Calculated properties

[r2SCAN on r2SCAN+rVV10 geometries] Ru(0001), with a quarter layer of O in hcp hollows (2×2), B atom (in BCl2; bonded to 2 Cl, and to O of the surface) of reacted BCl3 (split into BCl2 (on O and Ru) and Cl (on Ru)), coverage 0.99 per nm² (remark: other products may be lower): Bader charge of B (ground state) = 2.14 e, Bader charge of B (with the core hole, counting its charge) = 1.14 e, adsorbate's gain of Bader electrons with the core hole (which overstates the charge transfer) = 1.01
[LAK on r2SCAN geometries] InGaZnO4 (R3m) with Ce on 25% of the In sites (3.1×10²¹ cm⁻³), crystal with Ga and Zn in separate layers, periodic array of neutral dopants, at the undoped r2SCAN lattice, no spin-orbit coupling (remark: the same calculation in HSE06 missed its lab check; dopant states pin the Fermi level, so the carrier count is an estimate): rise of the absorption edge (undoped host with as many electrons in rigid bands) = 0.654 eV, optical effective mass (undoped host with as many electrons in rigid bands) = 0.340 m_e, unscreened plasma energy (undoped host with as many electrons in rigid bands) = 1.22 eV